Compound & Symmetry & Functional & Remark & Result \\
\hline
GaAl₄P₂As₃ & I4̄m2, #119 & DFT (LDA) & - & m_h* (harmonic average over directions) 0.252 m0; Voigt–Reuss–Hill shear modulus 46.21 GPa; VRH Young's modulus 116.2 GPa; second-order elastic constant C11 150.6 GPa; second-order elastic constant C12 30.48 GPa \\
BaHfS₃ & Cmmm, #65 & PET-OMat-S (machine-learned potential) & without LO-TO splitting & ω_max(Γ) 376 cm^-1 \\